Computed values

1. reidite (ZrSiO4) (space group I41/a), C substituting for Si, 1 in 4: HSE theoretical largest energy gap near the Fermi level 5.486 eV, theoretical E_gap (HOMO-LUMO) 5.486 eV [expt.: undoped ZrSiO4 (phase not stated): band gap 6.5 eV (approximate)]
2. NaLiCuF6 (space group P312), (11-20) surface, 7.5 Å film: HSE (remark: doubtful: it includes the strain energy of another functional's geometry) surface energy per unit area 0.03 J/m2
3. Ag2Ti (space group P6/mmm): PET-OMAD-S (machine-learned potential) C44 20.41 GPa, ν (Hill average) 0.351, polycrystalline longitudinal elastic wave velocity vl 4.399 km/s, speed of sound (shear waves, polycrystal) 2.110 km/s, θD from the mean sound velocity 277.4 K
4. Ba2BiTaO6 (space group C2/m), V substituting for Bi, 1 in 4: BLYP total magnetization of the cell 2 Bohr magnetons, maximum site-projected spin moment 1.794 Bohr magnetons
5. HfZrGa2 (space group I41md), (110) surface, 8.1 Å film: HISS (remark: doubtful: it includes the strain energy of another functional's geometry) surface energy per unit area 1.90 J/m2
6. Bi3InSb2Te9 (space group Cm), sheet, 2 layers: r2SCAN+D3(BJ) mean distance to the closest neighbouring atom 3.016 angstrom, thickness excluding van der Waals radii 17.90 angstrom, mean interlayer distance 10.40 angstrom
7. Al3Ir (space group P6_3/mmc), Li at the Ir position, with 25% lithium: MS-B86bl electronic DOS in a window of about ±0.4 eV centered on the Fermi energy 0.295 states/eV per atom
8. Al8Fe4Sc (space group I4/mmm), Ni at the Fe position, site fraction 1/8: r²SCAN electronic DOS in a window of about ±0.4 eV centered on the Fermi energy 0.452 states/eV per atom, spin polarization near EF -31.42 %, total magnetization of the cell 11.22 Bohr magnetons, maximum site-projected spin moment 1.934 Bohr magnetons
9. PtV7 (space group I4/mmm), (100) surface, slab thickness = 4.2 Å: HSE theoretical band-gap energy 0.00 eV
10. Al3Cu (space group P-3m1), In at the Al position (site 5 of 7), with 8.33% indium: r²SCAN electronic DOS in a window of about ±0.4 eV centered on the Fermi energy 0.336 states/eV per atom
11. Sn6CuNi (space group R-3), (10-10) surface, slab thickness = 8.9 Å: LDA theoretical band-gap energy 0.00 eV
12. AlGa4InP6 (space group Pmm2), neutral vacant P site (site 1 of 6), 24-atom supercell, referenced to the pure elements: PET-OMAD-S (machine-learned potential) formation enthalpy 2.84 eV
13. Hf2ZrTaS8 (space group P2/m), neutral S vacancy (site 4 of 4), 24-atom cell, from the pure elements: MACE-MPA-0 (machine-learned potential) (remark: doubtful: it includes the strain energy of another functional's geometry) formation enthalpy 2.85 eV
14. Sr6Pt2Au (space group P-31m), (11-20) surface, 14.8 Å film: r²SCAN (remark: doubtful) electronic DOS in a window of about ±0.2 eV centered on the Fermi energy 0.484 states/eV per atom
15. Al2Ag2Ba (space group P4/nmm): WC electronic DOS in a window of about ±0.2 eV centered on the Fermi energy 0.671 states/eV per atom
16. RbBrCl2 (space group P6_3/mmc), neutral Kr interstitial defect, 32-atom supercell, referenced to the pure elements: GGA-PBEsol formation enthalpy 0.15 eV